Computed values

formula  space group  system  theory  remark  result
WCo7Rh  Imm2, No. 44  -  r²SCAN+rVV10  -  mean density of states in a window of roughly ±0.4 eV centred on EF 0.978 states/eV per atom; spin polarization P close to the Fermi level -51.21 %; largest local magnetic moment (spin contribution) 1.778 μ_B
In4GaAl2N7  Cm, No. 8  Hg_{In} (site 1 of 4), 1/8 substitution  DFT-LDA  doubtful: it includes the strain energy of another functional's geometry  substitution energy 3.17 eV
Au8Cu4Bi  C2/m, No. 12  Cd_{Au} (14-fold site), 1/16 substitution  HSE06 hybrid DFT  -  mean density of states in a window of roughly ±0.4 eV centred on EF 0.284 states/eV per atom
Cd3Hg2Te5  Imm2  (100) surface, 4.6 Å film  HSE06 hybrid DFT  -  conduction band minimum below the vacuum level 3.30 eV